First-principles data

- zirconium disulfide, freestanding sheet: PBE0@PBE ionization potential (IP) 7.27 eV
- (101̄1)-oriented CaCd₂Sb₂ surface [P3̄m1], d_slab = 14.2 Å: HSE06@PBE ionization potential (IP) 4.60 eV
- (101̄1)-oriented titanium dioxide surface [P3₂21], d_slab = 3.9 Å: DFT-LDA ionization potential (IP) 8.32 eV [measured: TiO2 (anatase, I41/amd): ionisation energy = 7.3 eV (valence band maximum relative to vacuum)]
- (112̄0)-oriented CaCuP surface [P6₃/mmc], d_slab = 6.0 Å: r2SCAN meta-GGA ionization potential (IP) 4.21 eV
- (100)-oriented ordered ZnSe₀.₆Te₀.₄ surface [Imm2], d_slab = 4.1 Å: GGA-PBEsol ionization potential (IP) 5.63 eV
- ordered Sn₀.₅Ge₀.₅SSe [Pm], freestanding sheet, 1-layer-thick film: PBE+D3(BJ) (remark: doubtful) ionization potential (IP) 5.76 eV
- (112̄0)-oriented ordered Hg₀.₅Zn₀.₅S surface [P3m1], d_slab = 5.9 Å: AM05 ionization potential (IP) 5.94 eV
- SrPSe3, sheet: PBE+D3 ionization potential (IP) 6.08 eV
- (010)-oriented Ba₂LaNbO₆ surface [C2/m], d_slab = 9.1 Å: GGA-PBEsol ionization potential (IP) 5.03 eV
- GeSe₆Sn₂ [C2/m], freestanding sheet, 2L: PBE+D3(BJ) ionization potential (IP) 5.76 eV
- (001)-oriented AgF₄Li surface [P2₁/c], d_slab = 8.1 Å: HSE06@PBE ionization potential (IP) 10.62 eV
- Ga3InN4 [Cm], (010) surface, 5.0 Å film: r2SCAN meta-GGA ionization potential (IP) 5.62 eV